Computed values

compound  space group  system  method  remark  result
trigonal HfZr2Al12C12  P3m1, #156  -  DFT (r2SCAN)  -  shear modulus μ 119 GPa; Young's modulus 292 GPa
orthorhombic Pa3AsN4  Cmcm, #63  helium interstitial  DFT (r2SCAN)  -  E_bind (single He interstitial) -0.94 eV; V(host + one He atom) − V(host) 3.0 Å^3; difference in total cell magnetic moment (with minus without one interstitial He atom) 0.00 Bohr magnetons
Ta2WC3  Immm  -  DFT (r2SCAN)  -  cell volume per atom 10.8 Å³ per atom
tetragonal CaPbW2O8  I-4, #82  -  DFT (r2SCAN)  -  density ρ 7.31 g cm⁻³; energy relative to the most stable decomposition products 12 meV/atom; cohesive energy per atom 6.10 eV per atom
orthorhombic Ba4Cu3O6(O2)  Cmcm, #63  (010) surface plane  r2SCAN+U+rVV10  -  ionization potential 4.49 eV
monoclinic NiCu26Ge3  Pm, #6  -  DFT-PBEsol  -  compression modulus 160 GPa
MgZr12Al3  Im-3m  -  DFT (r2SCAN)  -  magnetic moment 0.00 Bohr magnetons per atom
La4AlTe3  Pm-3m  -  DFT (r2SCAN)  -  density ρ 5.89 g cm⁻³; energy relative to the most stable decomposition products 19 meV/atom; cohesive energy per atom 4.74 eV per atom; Fermi-level density of states 0.35 per eV per atom
(11-1)-oriented triclinic Ag4AuRu3(SO4)8 surface  P-1, #2  -  DFT (r2SCAN)  -  E_surf 0.38 J m⁻²
hexagonal Ge3Sb2O9  P63/m, #176  -  r2SCAN, without spin-orbit coupling, at 300 K  -  electron density-of-states effective mass 1.99 m_e; m*_DOS,h 1.88 m_e
orthorhombic NaLiTe  Pnma, #62  antimony atom occupying a tellurium lattice site  the study of a defect in HSE06 (with r2SCAN+rVV10's lattice and size correction)  -  HSE06 donor charge transition level below the conduction band minimum 2.75 eV; defect acceptor ionization energy EA − EV calculated with HSE06 0.99 eV; distance of the deepest charge transition level from the closer band edge, calculated with HSE06 0.99 eV
tetragonal Rb2BaTa2O7  I4/mmm, #139  -  the study of doping limits (r2SCAN, against HSE06's band edges)  -  p-type pinning level E_pin − E_VBM 1.02 eV
hexagonal Hf3TaMo4C8  P63/mmc, #194  compare: mixture  RPBE  -  GGA-RPBE atomic volume 11.29 Å³ per atom; RPBE formation energy -0.420 eV per atom
MnSi2  I4/mmm  -  DFT-PBEsol  -  shear modulus μ 129 GPa; Young's modulus 318 GPa
tetragonal CuAl2VN4  I-42m, #121  -  DD-r2SCANH with spin-orbit coupling  -  DD-r²SCANH direct–fundamental gap difference Eg,dir − Eg 0.18 eV
cubic LiCuAl2  Fm-3m, #225  -  DFT (r2SCAN)  -  shear modulus μ 50 GPa; Young's modulus 126 GPa
monoclinic NiAu26HgTl14As4P24  Pm, #6  -  DFT (r2SCAN)  -  density ρ 10.15 g cm⁻³; energy relative to the most stable decomposition products 30 meV/atom; cohesive energy per atom 3.25 eV per atom; Fermi-level density of states 0.31 per eV per atom
RaHfO3  Pm-3m  (100) surface  DFT (r2SCAN)  -  E_surf 1.19 J m⁻²
rhombohedral Ca6Cd2As2S5  R-3m, #166  -  r2SCAN+rVV10  -  shear modulus μ 39 GPa; Young's modulus 97 GPa
monoclinic InAlSe2  C2/c, #15  -  derived from a search for surface states (r2SCAN+rVV10)  -  fraction of the bulk semilocal band gap retained at the surface 100 %
(311)-oriented cubic LiScRuTe surface  F-43m, #216  -  DFT (r2SCAN)  may be polar  E_surf 0.99 J m⁻²
(109)-oriented tetragonal Co5Pt4 surface  I4/mmm, #139  -  DFT (r2SCAN)  -  work function φ 5.02 eV
cubic Ni16CoSi7O32  P-43m, #215  -  r2SCAN+U  the magnetic order is undecided  maximum local magnetic moment 2.89 Bohr magnetons; saturation magnetization 0.24 T; energetic preference for ferromagnetism over the lowest-lying alternative ordering -67 meV per magnetic atom
rhombohedral Na2CoTeO6  R3, #146  -  r2SCAN+U  -  compression modulus 92 GPa